First-principles data

0.25 ML O(hcp)/Ru(0001)-(2×2), surface Ru atom (bonded to 9 Ru, and to N and Si of the adsorbate; 1.2 Å below the adsorbate-free surface's top heavy atom) beside reacted SiH2(NEt2)2 (split into C8H20N2Si (on O and Ru) and 2 × H (on Ru)), coverage 0.57 × 10¹⁴ cm⁻² by PBEsol ΔSCF on r²SCAN+rVV10 geometries (remark: its lab check passed, but had no case like this; other products may be lower) -> Ru 3d5/2 binding energy (referenced to the Fermi level, calibrated to one measured line) 279.90 eV, ΔBE(Ru 3d5/2) vs. the substrate peak -0.09 eV